Computed values

- diamond cubic Si [Fd-3m], interstitial Y, charge +2, spin 1/2, about C3v symmetry, nucleus: Y with 10 Si at 2.55 to 2.87 Å, part of the defect and with the most spin: DD-PBE0 on HSE06 geometries (remark: hardly checked against measurements for such a metal; the orbital term is left out, and may be large; the isotropic part lacks core polarization) isotropic ⁸⁹Y hyperfine coupling a -0.54 MHz, axial ⁸⁹Y hyperfine coupling b (A∥ = a + 2b) -1.74 MHz
- tetragonal TiSrO3, (Vac_{Sr} + H_{i}) complex, charge 0, spin 1/2, about C1 symmetry, nucleus: O with 2 Ti at 1.90 to 2.06 Å and 2 Sr at 2.56 to 2.72 Å, 2.66 Å from the atom with the most spin: DD-PBE0 on HSE06 geometries (remark: this charge is never the stable one; some of the distortion may be the host's own) isotropic ¹⁷O hyperfine coupling a -9.03 MHz, axial ¹⁷O hyperfine coupling b (A∥ = a + 2b) -13.1 MHz, quadrupole coupling eQVzz/h of ¹⁷O -1.88 MHz, net spin on the atom (in its Voronoi cell) 0.078 electrons
- Cu2O(100) with 5.6 bridging OH per 100 Å² (model for the native oxide on copper), reaction O-[C4H12NSi]* + Hf(NMe2)4 → O-Hf(NMe2)3* + [C4H12NSi]NMe2 (Hf(NMe2)4 = tetrakis(dimethylamido)hafnium) at a full inhibitor layer of bis(dimethylamino)dimethylsilane (bound by SiMe2(NMe2)2 + H* → SiC4H12N* + C2H7N; 1.4 per nm²), less one molecule per cell,, 1.43 nm² cell: r2SCAN+rVV10 reacting Si-N distance at the transition state 2.50 Å, reacting Hf-O distance at the transition state 2.19 Å, reacting Si-O distance at the transition state 1.65 Å, reacting Hf-N distance at the transition state 2.16 Å
- gaseous CH2FI⁺, doublet, cation of: fluoroiodomethane: ωB97X-D3(BJ) zero-point energy 0.801 eV, lowest harmonic wavenumber 252 cm-1, highest harmonic wavenumber 3164 cm-1
- gas-phase reaction In(OH) → In + OH: PBE0-D3(BJ) (remark: not checked against measurements; spin-orbit coupling is treated only roughly) bond dissociation enthalpy at 298 K 379.3 kJ/mol, reaction entropy at 298 K and 1 bar 102 J/(mol K)
- Au [Fm-3m], free-standing 1.04 nm diameter [110] nanowire, 14 atoms per repeat: r2SCAN density of states at the Fermi level 0.340 states/(eV atom)
- CH2CCO adsorbed on Rh(111): optB88-vdW//rev-vdW-DF2 (remark: the same calculation in rev-vdW-DF2 missed its lab check on binding energies) harmonic free energy of adsorption at 10 Pa (200 °C) -1.64 eV, harmonic free energy of adsorption at 10 Pa (300 °C) -1.36 eV, harmonic free energy of adsorption at 10 Pa (400 °C) -1.08 eV
- amorphous In-Ga-Zn oxide (In:Ga:Zn = 2:1:1), O atom (bonded to 3 In at 2.11 to 2.21 Å), defect-free, quenched sample 7: r2SCAN with semicore states (remark: such values missed their lab check; a learned potential made the glass) quadrupole coupling C_Q of ¹⁷O 5.90 MHz